compound; symmetry; functional; remark; E_mix (ref. PbSi4O9 and PbGe4O9, both P-6c2) [meV atom⁻¹]
PbSiGe3O9; P-6c2, #188; r²SCAN; doubtful: the cell and its end members may not have kept one structure; 41.19
ordered PbSi2.5Ge1.5O9; Pm, #6; r²SCAN; doubtful: the cell and its end members may not have kept one structure; 21.31